The etch step (*Si)2GeCl2 + HCl(g) → (*Si)GeCl3 + *SiH (HCl breaking the Ge-Si back bond; once the site has reacted with 1 Cl2; Ge in place of the reacting Si atom) on (2×1)-reconstructed Si(100) carrying one Cl on every dimer atom (1.18 nm^2 surface supercell) was studied in HSE06-D3(BJ)//r²SCAN+rVV10 with a ωB97M-V cluster correction (remark: r2SCAN+rVV10 missed its lab check on barriers; a lower path may exist; includes the strain of a crowded layer), where its activation energy Ea, referenced to the adsorbed state equals 1.99 eV, its apparent activation barrier relative to the separated reactants equals 1.74 eV and its Eb,rev equals 2.50 eV. Within r2SCAN meta-GGA, a P_Si-N_C pair in 4H-silicon carbide (polytype 4H, defect charge 0, positions: C (4-fold Si coordination, 1.88-1.90 Å) and Si (4-fold C coordination, 1.88-1.89 Å)) is found to have an average Bader charge of 2 C atoms 2.2 Å from the defect center of -2.49 e, an atoms-in-molecules (AIM) charge of one carbon atom 2.3 Å from the defect's center of -2.50 e, an average Bader charge of 3 Si atoms 2.5 Å from the defect center of 2.81 e, an atoms-in-molecules (AIM) charge of one carbon atom 2.9 Å from the defect's center of -2.72 e, an average Bader charge of 3 Si atoms 3.7 Å from the defect center of 2.73 e and an average Bader charge of 2 C atoms 3.9 Å from the defect center of -2.74 e. Hf(NO3)4 adsorbed on clean (100) surface of TiN (simulation cell cross-section 1.16 nm²) was studied in transition-state theory on r²SCAN+rVV10 (remark: not checked against measurements; a lower, reacted state exists; the adsorbed molecule has a nearly broken bond), where its Arrhenius activation energy for molecular desorption (250 °C) equals 5.58 eV, its log10 of the frequency factor for molecular desorption in s⁻¹ at 250 °C equals 21.4, its log10 of the rate constant for non-dissociative desorption in s⁻¹ at 150 °C equals -45.2, its log10 of the rate constant for non-dissociative desorption in s⁻¹ at 250 °C equals -32.4, its log10 of the rate constant for non-dissociative desorption in s⁻¹ at 350 °C equals -23.8 and its log10 of the rate constant for non-dissociative desorption in s⁻¹ at 450 °C equals -17.6. Within HSE06 hybrid DFT, C on Si's site next to P on Si's site in β-Si3N4 in P63/m (charge 0, spin 1/2, about C1 symmetry, nucleus: P with 4 N at 1.54 to 1.69 Å, part of the defect, 3.36 Å from the atom with the most spin) is found to have a net spin within the atom's Voronoi cell of 0.005 electrons, a p-orbital spin population in the atom's PAW sphere of 0.001 electrons and an atomic d spin population ρd (PAW sphere) of 0.003 electrons. Within PBEsol ΔSCF on r²SCAN geometries, B on Al's site next to a vacancy of N in wurtzite AlN in P63mc (charge +3, atom: N with 1 B at 1.53 Å and 3 Al at 1.97 to 1.98 Å, 1.5 Å from the defect) (remark: such values missed their lab check) is found to have a N 1s binding energy shift with respect to the pristine bulk of 2.04 eV. C adatom on freestanding monolayer 1T-HfS2 was studied in r²SCAN+rVV10 (remark: the same atoms are lower as another defect; not checked against measurements), where its formation energy when neutral (from graphite) equals 4.51 eV. Within rev-vdW-DF2, PF3 overlayer on Ru(0001) (cell cross-section 1.02 nm^2) is found to have a coverage-averaged adsorption energy at 1.0/nm², per adsorbate, negative when stable of -1.81 eV, a coverage-averaged adsorption energy at 2.0/nm², per adsorbate, negative when stable of -1.82 eV, a coverage-averaged adsorption energy at 2.9/nm², per adsorbate, negative when stable of -1.83 eV, a coverage-averaged adsorption energy at 3.9/nm², per adsorbate, negative when stable of -1.83 eV, a coverage-averaged adsorption energy at 4.9/nm², per adsorbate, negative when stable of -1.66 eV and a coverage-averaged adsorption energy at 5.9/nm², per adsorbate, negative when stable of -1.45 eV. lanthanum-doped HfO2 in the polar Pca2_1 phase, La on 12.5% of cation sites with compensating V_O on 3.12% of O sites (0 GPa, Hf28La4O62 quasirandom supercell, single configuration) was studied in r²SCAN+rVV10 (remark: not checked against measurements), where its average high-frequency dielectric constant ε∞ equals 4.66. zinc- and silicon-codoped wurtzite AlN, with 8.33% and 8.33% of cation sites occupied, respectively ((0001) layer under equibiaxial strain of -2%, one Al40Zn4Si4N48 special quasi-random cell, domain-wall-free polarity inversion through the h-BN-like layered structure) was studied in DFT-LDA (remark: the same calculation in r2SCAN+rVV10 missed its lab check; real films switch at far lower fields), where its homogeneous-switching coercive field from the path's steepest slope, forward equals 46.7 MV/cm and its theoretical intrinsic coercivity from the steepest slope of the polarization-reversal path, backward equals 46.8 MV/cm. Within HSE06 (partly with r²SCAN force constants) + T-matrix and Boltzmann transport, the In_Zn defect in zinc oxide (direction-averaged, q = +1, n_def = 1e20 cm⁻³, carrier-phonon scattering not included) (remark: the same calculation in r2SCAN missed its lab check on dopants that give free carriers; the defect's scattering is probably a little low) is found to have a lattice thermal conductivity κL at 200 K of 65.2 W/(m K), a lattice thermal conductivity κL at 400 K of 30.5 W/(m K) and a lattice thermal conductivity κL at 600 K of 19.3 W/(m K). Within LAK on r²SCAN geometries, a Zn atom (bonded to 5 O; to 4 O without the defect; 2.09 Å from the defect) at an O vacancy (charge +2; the missing O was bonded to 1 In and 3 Zn; nearest metals Zn at 2.1 Å, In at 2.2 Å, Zn at 2.3 Å, Zn at 2.4 Å and In at 3.4 Å) in amorphous In-Zn oxide (In:Zn = 1:3) (remark: such values missed their lab check; a learned potential made the glass; includes a lasting rearrangement of the glass) is found to have a ⁶⁷Zn C_Q of -23.5 MHz. rutile TiO2 with 1 Mg for Ti and 2 F for O in 16 formula units (lowest arrangement found, stress-free, space group Cm, the ideal rutile cell's axes a ≤ b) was studied in GGA-PBEsol (remark: not checked against measurements), where its unit cell parameter a equals 4.608 Å, its unit cell parameter b equals 4.608 Å, its cell parameter along the c axis equals 2.945 Å, its cell volume per formula unit equals 31.27 Å³ and its maximum lattice angle deviation from 90° equals 0.6 degrees. In3Te4 in R-3m (crystal structure from r2SCAN) was studied in r²SCAN + spin-orbit coupling + Boltzmann transport with a constant mean free path (remark: the same calculation in r2SCAN missed its lab check; without dispersion, so weakly bound layers or chains may lie too far apart; so anisotropic that a polycrystal's value can lie far from the mean), where its apparent carrier concentration from the magnitude of the mean Hall coefficient at 295 K equals 0.246 ×10²² cm⁻³ and its 295 K Hall mobility per nm of MFP equals 5.95 cm²/(V s). The reaction O-[C3H9Si]* + Ru(EtCp)2 → O-Ru(EtCp)* + [C3H9Si]EtCp (Ru(EtCp)2 = bis(ethylcyclopentadienyl)ruthenium) at a full inhibitor layer of (dimethylamino)trimethylsilane (bound by SiMe3(NMe2) + H* → SiC3H9* + C2H7N; 3.9 per nm²), less one molecule per cell, on amorphous Ta2O5 with 4.7 OH per 100 Å² of surface (simulation cell cross-section 1.27 nm²) was studied in optB88-vdW//r²SCAN+rVV10 (remark: not checked against measurements; a higher saddle may lie on the way; crowded by its periodic images; from a constrained structure, not a true saddle; one patch of a glass that a learned potential made; the slab has a lower form), where its activation energy Ea referenced to the adsorbed state equals 3.08 eV. The K_Si defect in α-quartz silica in P3_221 was studied in DD-RSH-CAM (remark: this charge state isn't settled), where its minimum K–O interatomic distance in charge state +3 equals 2.46 Å, its off-center displacement of K (charge state +3) equals 2.15 Å, its minimum K–O interatomic distance in charge state +2 equals 2.49 Å, its off-center displacement of K (charge state +2) equals 2.03 Å, its minimum K–O interatomic distance in charge state +1 equals 2.48 Å and its off-center displacement of K (charge state +1) equals 2.03 Å. Within LAK on r²SCAN geometries, a Ga atom (bonded to 5 O; 3.57 Å from the defect) at an O vacancy (charge 0; the missing O was bonded to 1 Ga and 3 Zn; nearest metals Ga at 1.6 Å, Zn at 1.8 Å, Zn at 1.8 Å, Zn at 3.1 Å and Ga at 3.4 Å) in amorphous InGaZnO4 generated with a cooling rate of 3 K/ps (remark: such values missed their lab check; a learned potential made the glass) is found to have a C_Q (e²qQ/h) of ⁷¹Ga of -10.0 MHz. Within a mean-field microkinetic model on rev-vdW-DF2 (worse than guessing on published processes), thermal ALD growth of Al3Ta on the aluminum-terminated (110) surface of Al3Ta by alternating exposures to TaCl5 (first) and Al(CH3CH(CH2)CH3)3 (second) (doses: 10 Pa for 2 s then 100 Pa for 10 s, with 5 s purges) (remark: this model missed its lab check; whether it grows is reversed if a metal atom can join or leave the film with one halogen; saturation is unsure, as dense layers rebuild the surface; no growth of Al3Ta; that may be false, as this functional puts deposition too far uphill; the co-reactant alone keeps depositing its own metal; not yet steady; may be a numerical spike; a gap in growth may be false, as a full layer can jam in the model) is found to have a net Al growth per cycle at 100 °C of 0.030 atoms/nm² and a net Ta growth per cycle at 100 °C of 0.010 atoms/nm². Within r2SCAN meta-GGA, the Na_Ga defect in gallium nitride (total spin moment of 2 μB in the 0 charge state and 1 μB in the -1 charge state) (remark: this method missed its lab check) is found to have an acceptor ionization energy (0/1−) of 0.47 eV and a (0/1−) thermodynamic transition level below the conduction band edge of 1.89 eV. gaseous Hf(OEt)3 (name: triethoxohafnium) was studied in ωB97M-V//ωB97X-D3(BJ), where its Hf 6s component of the MO hosting the attached electron after geometry relaxation of the anion equals 46 %, its Hf 5d component of the MO hosting the attached electron after geometry relaxation of the anion equals 42 %, its excess-electron orbital weight outside the occupied free-atom shells (relaxed anion) equals 7 % and its excess-electron orbital RMS radius (optimised anion) equals 2.5 Å. Within PBE0-D3(BJ)//ωB97X-D3(BJ), gaseous ZrCp2 (name: bis(cyclopentadienyl)zirconium) (remark: the singlet is spin-contaminated, so the true gap is probably about twice this) is found to have a relative electronic energy of the singlet (triplet = 0) of 0.16 eV. Within ωB97X-D3(BJ), gaseous ScI⁺ (doublet, cation of: scandium monoiodide) is found to have a q_Hirshfeld(Sc) of 1.04 e, a q_Hirshfeld(I) of -0.04 e, a Hirshfeld spin on Sc of 1.01 and a Hirshfeld spin on I of -0.01. Within LC-ωPBE-D3(BJ)/SMD//B3LYP-D4, the NH3-aided aqueous reaction of water with the InP model cluster In(OH)2(H2O)-PH2 that breaks the In–P bond (explicit solvation by 3 extra waters, 1 molar etchant, hydrolytic mechanism) (remark: this method missed its lab check; includes the metal's uptake of water; the metal may hold too few waters) is found to have a ΔG of the reactant complex vs. separated reactants (25 °C) of -12.5 kJ mol⁻¹, a G(TS1) − G(separated reactants) for H transfer at 25 °C of 71.1 kJ mol⁻¹, a G_rel of the intermediate (bond retained, no new ligand but H₂O on the metal, T = 25 °C, isolated reactants as zero) of 21.6 kJ mol⁻¹ and a Gibbs free energy of the product complex relative to the separated reactants at 25 °C of 15.5 kJ mol⁻¹. Within r²SCAN+rVV10, LaScO3 perovskite (P21/m film in (001) orientation, strained -2% along both in-plane directions) (remark: not checked against measurements) is found to have an ECN of Sc of 6, a greatest distance of any Sc atom from its ideal site of 0.00 Å and a greatest distance of any O atom from its ideal site of 0.59 Å. an isolated neutral B–Sc atom pair (lowest electronic state identified) was studied in scalar-relativistic r²SCAN, where its ε_HOMO(R = 0.35 Å) equals -4.25 eV, its ε_HOMO(R = 0.4 Å) equals -4.26 eV, its ε_HOMO(R = 0.45 Å) equals -4.47 eV, its ε_HOMO(R = 0.5 Å) equals -5.03 eV, its ε_HOMO(R = 0.6 Å) equals -5.84 eV and its ε_HOMO(R = 0.7 Å) equals -5.14 eV.